Computed values

Formula & Case & Theory & Remark & Result \\
\hline
hydroxyl-terminated α-Al₂O₃(0001) at a bridging OH coverage of 15.3 nm⁻² & F atom (bonded to C; accepting an H bond from O; one of 2 alike) of intact adsorbed CF2, adsorption density 0.73 nm⁻² & PBEsol ΔSCF on r2SCAN+rVV10 geometries & its lab check passed, but had no case like this & core-level F 1s binding energy (from the vacuum level of the adsorbate-free surface, calibrated to one measured line) 690.66 eV \\
uncovered (0001) face of ruthenium & F atom (bonded to C, and to Ru of the surface) of intact adsorbed CF2, adsorption density 0.99 nm⁻² & PBEsol ΔSCF on r2SCAN+rVV10 geometries & its lab check passed, but had no case like this & core-level F 1s binding energy (from the Fermi level, calibrated to one measured line) 685.14 eV \\
clean (110) surface of NiAl & F atom (bonded to Ti) of intact adsorbed TiF4, adsorption density 1.08 nm⁻² & PBEsol ΔSCF on r2SCAN+rVV10 geometries & its lab check passed, but had no case like this & core-level F 1s binding energy (from the Fermi level, calibrated to one measured line) 684.30 eV \\
Ir(111), with a quarter layer of O in fcc hollows (2×2) & F atom (bonded to Ir of the surface; one of 2 alike) of reacted F2 (split into 2 × F (on Ir)), coverage 0.98 per nm² & RPBE ΔSCF on r2SCAN+rVV10 geometries & its lab check passed, but had no case like this; other products may be lower & core-level F 1s binding energy (from the Fermi level, calibrated to one measured line) 681.92 eV \\
SiO₂ on the basal planes of 4H-SiC & added F atom (bonded to 1 Si at 1.59 Å; 0.7 Å into the amorphous SiO2 from the interface at the Si face (0001) of 4H-SiC) at a Si dangling bond (backed by three C) with added F (charge 0; 0.1 Å into the 4H-SiC from the interface at the Si face (0001) of 4H-SiC) in a stack & HSE06 ΔSCF & atoms' shifts narrowly missed their lab check; one small model of the interface & core-level F 1s binding energy (from the valence band maximum of 4H-SiC, calibrated to one measured line) 684.00 eV \\
uncovered (111) face of rhodium & F atom (bonded to C; F-C 1.35 Å; one of 4 alike) of intact adsorbed hexafluorobutadiene, adsorption density 1.01 nm⁻² & PBEsol ΔSCF on r2SCAN+rVV10 geometries & its lab check passed, but had no case like this & core-level F 1s binding energy (from the Fermi level, calibrated to one measured line) 685.44 eV \\
α-cristobalite SiO₂ (101) with silanol number α_OH = 4.9 nm⁻² (single silanols) & F atom (in CF2O; bonded to C; one of 2 alike) of reacted COF2 (turned into CHF2O2 (with OH from the slab, on Si)), adsorption density 0.61 nm⁻² & PBEsol ΔSCF on r2SCAN+rVV10 geometries & its lab check passed, but had no case like this; other products may be lower & core-level F 1s binding energy (from the vacuum level of the adsorbate-free surface, calibrated to one measured line) 692.91 eV \\
bare cubic TaN(100), distorted & F atom (in C4F6; bonded to C; F-C 1.34 Å; one of 2 alike) of reacted octafluorocyclobutane (split into C4F6 (on Ta) and 2 × F (on Ta)), coverage 0.65 per nm² & PBEsol ΔSCF on r2SCAN+rVV10 geometries & its lab check passed, but had no case like this; the thin slab distorts; the surface is metastable, as it has a lower form; the slab is probably too thin, so it may be 0.4 eV off; other products may be lower & core-level F 1s binding energy (from the Fermi level, calibrated to one measured line) 688.63 eV \\